Cs3Tm2BiTe6 [C2/m] / r²SCAN+rVV10 (remark: 4f levels left out) / convex hull distance ΔE_hull 3 meV atom⁻¹ / density 6.11 g/cm3 / energy of formation including the spin-orbit interaction -1.304 eV/atom
Sc2GaTe [Cmcm] / DFT-r2SCAN / imaginary dielectric function ε2 (interband only) at 3 eV 8.0 / imaginary dielectric function ε2 (interband only) at 5 eV 10
CH4NaO7P2Sm [P21/c] / r²SCAN+rVV10 / mean Na Bader volume 8.5 Å3 / mean Sm Bader volume 14.8 Å3 / mean H Bader volume 3.5 Å3 / mean C Bader volume 12.2 Å3 / mean P Bader volume 3.3 Å3 / mean O Bader volume 15.6 Å3
Ti5BBi3 [P63/mcm] / DFT-r2SCAN / Ti 3d orbital occupancy per atom 3.0 / mean energy of the filled titanium 3d states measured from the Fermi level -1.90 eV / B 2p orbital occupancy per atom 2.6 / mean energy of the filled boron 2p states measured from the Fermi level -2.93 eV / Bi 6s orbital occupancy per atom 1.6 / mean energy of the filled bismuth 6s states measured from the Fermi level -12.20 eV
Rb2Na3CuAs2 [P63/mmc] / r²SCAN+rVV10 / As 4p orbital occupancy per atom 4.7 / centroid of the occupied As 4p PDOS (E_VBM = 0) -1.41 eV
Pt4AgB [C2/c] / DFT-r2SCAN / mean Pt Bader volume 16.8 Å3 / mean Ag Bader volume 15.0 Å3 / mean B Bader volume 5.0 Å3
RbInF4·2H2O [C2/c] / DFT-r2SCAN / stiffness coefficient c11 55.8 GPa / stiffness coefficient c12 23.6 GPa / stiffness coefficient c13 21.5 GPa / stiffness coefficient c22 32.0 GPa / stiffness coefficient c23 11.0 GPa / stiffness coefficient c33 33.8 GPa
Rb2PtH2 [R-3m] / r²SCAN+rVV10 / convex hull distance ΔE_hull 27 meV atom⁻¹ / cohesive energy (E_coh) 2.82 eV/atom / density 4.44 g/cm3 / energy of formation including the spin-orbit interaction -0.302 eV/atom
Rb2TcCl6 [Fm-3m] / r²SCAN+rVV10 / conduction-band effective mass 2.30 m_e
LaMg5Ir2 [Immm] / DFT-r2SCAN / shear elastic modulus 32.8 GPa / Young's modulus of elasticity 84.9 GPa / Poisson ratio (ν) 0.29 / density 6.31 g/cm3 / bulk modulus 68.1 GPa / universal anisotropy 0.81
RaZr(AsO4)2 [C2/m] / DFT-r2SCAN / hole mass along the b-axis 2.2 m_e / hole effective mass along a direction 17° from [10−1] 3.0 m_e / hole effective mass along a direction 13° from [101] 37 m_e
FeSbO4 [Cmmm] / DFT-HSE06 / computed Eg (direct) 3.23 eV / computed band gap including spin-orbit coupling 3.23 eV